* Bi3InS6 (P21/m): G0W0@r²SCAN (with r²SCAN's spin-orbit coupling added) minimum vertical band gap from one-shot GW with spin-orbit coupling 1.50 eV, theoretical Eg,dir − Eg (G0W0+SOC) 0.00 eV